Computed values

| Formula | Space group | System | Method | Remark | Result |
|---|---|---|---|---|---|
| MoWS₂Te₂ | Pm | neutral tungsten vacancy (VW) (site 1 of 2), 24-atom cell | HSE06 hybrid DFT | - | calculated occupied-unoccupied gap 0.000 eV |
| NiScMg(10-10) slab | P-62m | 12.1 Å film | optPBE-vdW | - | specific surface energy 1.23 J/m2 |
| Y₄CaSrS₈ | R3m | neutral sulfur vacancy (VS) (next to 1 Ca, 1 Sr and 2 Y), 28-atom cell | DD-PBE0 | - | calculated largest gap near EF 2.388 eV; calculated occupied-unoccupied gap 1.308 eV |
| BaSr2Cu | R3m | neutral Sr-on-Ba antisite, 28-atom cell, from the pure elements | r²SCAN+rVV10 | - | formation enthalpy 0.00 eV |
| MgY2Pd3Al4 | P-4m2 | neutral Al vacancy (site 1 of 3), 30-atom cell | r2SCAN meta-GGA | - | mean radial shift ⟨Δr⟩ of the defect's first neighbours (negative if inward) -0.272 Å; largest displacement of a host atom 0.275 Å |
| FeCo5 | R32 | - | r2SCAN meta-GGA | - | length of lattice vector a 4.285 Å; cell length c 12.28 Å |
| WPt2Ni | - | (100) film, about 10 Å thick ({110} on the underlying tetragonal axes) | GAM | - | workfunction 5.07 eV |
| GaInNi₄Zr₂(10-10) slab | P-3m1 | 7.2 Å film | vdW-DF2 | doubtful: it includes the strain energy of another functional's geometry | specific surface energy 1.57 J/m2 |